[HISS] O interstitial near the amorphous Al2O3/amorphous InGaZn4O7 interface, 2.5 Å from interface 2 in a-InGaZn4O7, bonded to 3 In for q = 0 and to 3 In for q = -2 (remark: one site in one model; a metastable level in HSE06; the glass itself may hold the carrier; the defect moves or rebonds away from this site; the same calculation in HSE06 missed its lab check): thermodynamic charge-state transition energy (0/-1) measured from the valence band top of amorphous InGaZn4O7 = 2.90 eV